DFT results

PBE0-D3(BJ)/SMD//B3LYP-D4 predicts that Si-N bond breaking by H2O (H2SO4-assisted, aqueous, Si3N4 cluster model Si(NHSiH3)2F-NHSiH3) (3 further explicit waters, etchant at 1 mol/L, its parts already together, associative path) (remark: this method missed its lab check) has a G(Int6, adduct) − G(separated reactants) at 25 °C of 4.4 kJ/mol.